Simulation summary

HfNbC2 (space group R-3m) | r2SCAN | EFG Vzz (Hf): 3.32 ×10²¹ V/m² | hafnium electric field gradient (EFG) asymmetry parameter: 0.00 | modulus of the hafnium nuclear quadrupole coupling e²Qq/h: 271 MHz | highest NQR transition frequency for Hf: 58.0 MHz | EFG Vzz (Nb): -2.35 ×10²¹ V/m² | niobium electric field gradient (EFG) asymmetry parameter: 0.00